Ge₇Sb₃₂Se₆₁ glass | r²SCAN with HSE06's shift (remark: a learned potential made the glass; this method failed a lab check: Tauc gap, between like materials) | theoretical Tauc band gap 1.51 eV
Si₃₆Te₆₄ glass | r²SCAN with HSE06's shift (remark: a learned potential made the glass; this method failed a lab check: Tauc gap, between like materials) | theoretical Tauc band gap 1.29 eV